Computed values

Calculations on ZrCuKS₃ (Cmcm) (+1% biaxial strain in the (100) plane) with GGA-PBE yield an E_strain of 1.200 meV/atom and an average in-plane stress (tensile positive) of 0.971 GPa.

With GGA-PBEsol, we obtain for MoTa₂Si₆ (I4/mmm) an E_f of -0.53 eV/atom.

Calculations on Mn₂CdO₅ (Cmcm) with r2SCAN meta-GGA yield a magnetization M of 0.75 Bohr magnetons per atom.

Calculations on ZnCdMg₂O₄ (R3̄m) with RPBE yield a V/N of 11.2 Å³ per atom.

Calculations on Ni₃PtGeSi₃ (Pm) (+3% uniaxial strain along [100]) with r2SCAN meta-GGA yield a DOS within ~0.2 eV of EF of 0.306 states/eV per atom, an E_strain of 5.560 meV/atom and an axial stress under uniaxial loading (tensile positive) of 4.092 GPa.

With r2SCAN meta-GGA, we obtain for MoZrTi₂Si₄ (Pmm2) a computed band gap Eg of 0.00 eV.

With optB88-vdW, we obtain for face-centered cubic Rh a K0 of 260 GPa. Experiment gives it a bulk modulus of 280.1 GPa (fcc).

Calculations on MgO (R-3m) (+1% biaxial strain in the (0001) plane) with GGA-PBEsol yield an a-axis length of 2.994 Å, a c lattice constant of 59.15 Å, a theoretical density of 3.497 g/cc, a mean nearest-neighbour distance of 2.117 Å, a shortest O–neighbor distance in the first coordination shell of 2.109 Å and a distance from O to its farthest first-shell neighbor of 2.160 Å. In experiments on unstrained MgO (periclase, Fm-3m), the density is 3.58 g/cm³ (298 K).

With GGA-PBEsol, we obtain for Ta₅Ge₃ (I4/mcm) (-0.5% biaxial strain in the (001) plane) a DOS within ~0.4 eV of EF of 0.377 states/eV per atom.

With HSE06@PBE, we obtain for AlInO₃ (P6₃/mmc) (+2% biaxial strain in the (0001) plane) a computed band gap Eg of 3.80 eV.

With GGA-PBE, we obtain for InGaSb2 (P3m1) an E_f of -0.11 eV/atom.

With GGA-PBEsol, we obtain for Rb₂Se₃ (Cmc2₁) a hole eff. mass (directional harmonic avg.) of 1.335 m_0.